First-principles data

the gas-phase dissociation W(OH) → W + OH | r2SCAN-D4//ωB97X-D3(BJ) (remark: not checked against measurements; includes a large, rough spin-orbit shift; a ground state's spin is unsure) | BDE at 0 K 4.02 eV
splitting of a free SbBr2(NH2) molecule into neutral SbBr(NH2) and Br fragments | r2SCAN-D4//ωB97X-D3(BJ) (remark: not checked against measurements) | BDE at 0 K 2.93 eV
the gas-phase dissociation Cu(OH)2 → Cu(OH) + OH | ωB97M-V//ωB97X-D3(BJ) (remark: not checked against measurements; the double hybrid and the other functionals disagree) | BDE at 0 K 2.94 eV
the gas-phase dissociation CF2I2 → CFI2 + F | r2SCAN-D4//ωB97X-D3(BJ) (remark: not checked against measurements) | BDE at 0 K 4.59 eV
splitting of a free BeF2 molecule into neutral BeF and F fragments | CCSD(T)//ωB97X-D3(BJ) (remark: not checked against measurements) | BDE at 0 K 7.26 eV
gas-phase dissociation GaMe2(NMe3) → GaMe2 + NMe3 | ωB97M-V//ωB97X-D3(BJ) (remark: not checked against measurements) | BDE at 0 K 0.72 eV
the gas-phase dissociation PH2(tBu) → PH(tBu) + H | CCSD(T)//ωB97X-D3(BJ) (remark: not checked against measurements) | BDE at 0 K 3.45 eV
bond scission in a free ZrF4(PH3) molecule to form ZrF4 and PH3 | PBE0-D3(BJ)//ωB97X-D3(BJ) (remark: not checked against measurements) | BDE at 0 K 0.38 eV